First-principles data

Mg3CdAg2 in #123 by SevenNet-0 (machine-learned potential) (remark: doubtful: it relaxed to a cell whose proportions differ from the given one's by over 8%) → cell volume per atom 19 Å3/atom
Zr3In in #194, in the unit cell of Ti3In by r²SCAN → average nearest-neighbor distance 2.911 Å, Zr-site bond length averaged over the 12 nearest neighbours 2.944 Å
C12H9NOS2 in #14, P = 2 GPa by HSE06+D3(BJ) → calculated smallest direct gap 3.338 eV, harmonic average of the effective mass of holes over crystal directions 1.399 m₀
AgAuCdSiS4 in #82 by AM05 → harmonic average of the effective mass of holes over crystal directions 0.804 m₀